{"formula": "TiNbSi4(110) slab", "sg": "F222", "case": "4.2 Å thick layer", "xc": "DFT (PBE)", "work function φ [eV]": 4.09}
{"formula": "PdTe2", "case": "(10-10)-oriented film, thickness ~11 Å, Se replacing the outermost Te atoms", "xc": "WC", "work function φ [eV]": 5.24}